harmonic transition-state theory on r²SCAN+rVV10//rev-vdW-DF2 gives the reaction Ti(N(CH3)2)2Cp(NH)* → Ti(N(CH3)2)Cp(NH)* + N(CH3)2* on N/Ti-terminated TiN(100) (remark: the same calculation in rev-vdW-DF2 missed its lab check on barriers) a base-10 logarithm of the forward reaction rate constant in s⁻¹ at 200 °C of 6.8, a base-10 logarithm of the forward reaction rate constant in s⁻¹ at 300 °C of 7.9, a base-10 logarithm of the forward reaction rate constant in s⁻¹ at 400 °C of 8.7 and a log10(k_rev/s⁻¹) at 300 °C, per site at unit coverages of 1.0.
ωB97M-V//ωB97X-D3(BJ) gives gaseous CH3CH2P(O)OH (remark: not checked against measurements) an adiabatic ionisation potential (AIP) of 7.28 eV.
RPBE + dilute-defect thermodynamics gives Hf on Si's site in HfSi (Pnma) (remark: not checked against measurements) a low-temperature effective formation energy at exact stoichiometry of 4.85 eV.
HSE06 gives interstitial O near the a-Al2O3/a-InGa3Zn2O8 interface (on the a-Al2O3 side, 2.9 Å from interface 2, bonds: 2 O at charge +2, 3 Al at charge -2) (remark: one site in one model; a metastable level; the glass itself may hold the carrier; this method missed its lab check) an E(0/-1) − E_V, with E_V of amorphous InGa3Zn2O8 of 2.37 eV, a conduction band minimum of amorphous InGa3Zn2O8 minus the (0/-1) charge transition level of 0.49 eV, an E(0/-1) − E_V, with E_V of amorphous Al2O3 of 2.05 eV, a conduction band minimum of amorphous Al2O3 minus the (0/-1) charge transition level of 3.39 eV, an E(-1/-2) − E_V, with E_V of amorphous InGa3Zn2O8 of 2.19 eV and a conduction band minimum of amorphous InGa3Zn2O8 minus the (-1/-2) charge transition level of 0.67 eV.
RPBE//rev-vdW-DF2 gives IrH(CO)4* dissociation into IrH(CO)3* and CO* on Ir(111) (remark: it probably has a faster way to split; no saddle, as the path falls straight to the products; a reactant or product has no intact minimum) an E_max of the proposed path vs. gas-phase reactant of -1.66 eV.
rev-vdW-DF2//r²SCAN+rVV10 predicts that MoO2Cl2 adsorbed on a full inhibitor layer of trimethoxy(propyl)silane (bound by Si(nPr)(OMe)3 → SiC6H15O3* + ½ H2; 1.9 per nm²) on bare ruthenium(0001) (lateral cell area: 1.57 nm²) (remark: not checked against measurements; it binds more strongly between the inhibitors; the adsorbed precursor is ionized, so this holds only at about one per cell) has an energy of molecular adsorption, with negative values meaning bound of -0.81 eV.
HSE06 gives As on Ga's site near the interface of Al2O3 on As-terminated In0.5Ga0.5As(001) (2.2 Å into the In0.5Ga0.5As from interface 2, the lower As-terminated (001) face of In0.5Ga0.5As against Al2O3, at a site bonded to 4 As) (remark: one site in one model; includes a wider rearrangement of the stack; this method missed its lab check) a (+2/+1) charge transition level above the VBM of In0.5Ga0.5As of 0.20 eV, a distance below the In0.5Ga0.5As CBM of the Fermi level at which charge states +2 and +1 have equal formation energy of 0.32 eV, an E(+2/+1) − E_V, with E_V of amorphous Al2O3 of 3.78 eV and a conduction band minimum of amorphous Al2O3 minus the (+2/+1) charge transition level of 1.66 eV.
PBE0-D3(BJ)//ωB97X-D3(BJ) gives the gas-phase ligand exchange WOCl4 + AlH(CH3)2 → WH(O)Cl3 + Al(CH3)2Cl (remark: not checked against measurements; one step's saddle wasn't found in DFT) a ΔH_TS (298 K, singlet, step 2 of 2, vs. separated reactants) of -97.7 kJ mol⁻¹.
rev-vdW-DF2 predicts that Al(C2H5)2 on Al/Ir-terminated IrAl(110) has a smallest bond length between Al of the adsorbate and Ir of the surface of 2.40 Å, a shortest Al_ads–Al_surf distance of 2.80 Å, a smallest bond length between C of the adsorbate and Ir of the surface of 2.25 Å, a longest Al-C bond length in the adsorbate of 2.38 Å, a longest carbon-carbon bond length in the adsorbate of 1.54 Å and an adsorbate Al–H bond length of 2.02 Å.
r²SCAN+rVV10 gives wurtzite AlN with Lu on 8.33% of the cation sites ((0001) film at -1% biaxial strain, one quasi-random Al44Lu4N48 cell, lowest unconstrained path found for polarization reversal in 48 formula units) (remark: not checked against measurements) a ferroelectric switching barrier of 80.8 meV per formula unit.
r²SCAN-D4/SMD//B3LYP-D4 predicts that the aqueous cleavage of the Si-O bond of SiH-O at a corner of the cage Si4O6, whose other corners bear H (a cluster model of hydrogen silsesquioxane) by acid hydrolysis with H3O⁺ (3 further explicit waters, etchant at 1 mol/L, associative path) (remark: this method missed its lab check; the change with temperature is unreliable; probably too high, as the hydronium must stay beside the bond) has a log10 k (Eyring, per bond, k in s⁻¹, 80 °C, 1 M etchant) of 2.1 and a log10 k (Eyring, per bond, k in s⁻¹, 160 °C, 1 M etchant) of 2.2.
HSE06 on r²SCAN+rVV10 geometries gives vacancy-compensated Mg-doped HfO2 in the antipolar Pbca structure, 3.12% Mg on cation sites, 1.56% V_O on O sites (lattice-matched to the polar phase's (001) plane under -2% biaxial strain, own minimum-energy orientation, cation disorder from a single Hf31MgO63 SQS) (remark: not checked against measurements) an energy relative to the polar orthorhombic Pca2_1 film of -53.0 meV per formula unit.